First-principles data

1L MoSSe (S-Mo-Se, S side down) on 1L WSe2 in the AbA CbC configuration, site letters run upward, cations lowercase and anions uppercase, layers constrained to equal in-plane lattice constants by rev-vdW-DF2 (remark: not checked against measurements) → potential step (top vacuum minus bottom vacuum) 578.9 mV, frequency of the shearing vibration between rigid layers 13.9 cm⁻¹, LB mode frequency (rigid-layer approximation) 27.5 cm⁻¹
bilayer of MoSSe (S-Mo-Se from the bottom) on MoSe2 in AbA AbA stacking, site letters run upward, cations lowercase and anions uppercase, layers constrained to equal in-plane lattice constants by optB86b-vdW (remark: not checked against measurements) → potential step (top vacuum minus bottom vacuum) 673.4 mV
5-layer stack of BN in Ab Ba Ab Ba Ab stacking, bottom-up stacking notation, uppercase anions by HSE06-D3(BJ) on r²SCAN+rVV10 geometries (remark: not checked against measurements) → potential step (top vacuum minus bottom vacuum) 0.0 mV, out-of-plane 2D polarization (positive upward) 0.000 pC/m
AbC/AcB structure of antiparallel (AP) bilayer HfSe2, bottom-up stacking notation, uppercase anions by HSE06-D3(BJ) on r²SCAN+rVV10 geometries (remark: not checked against measurements) → potential step (top vacuum minus bottom vacuum) 51.4 mV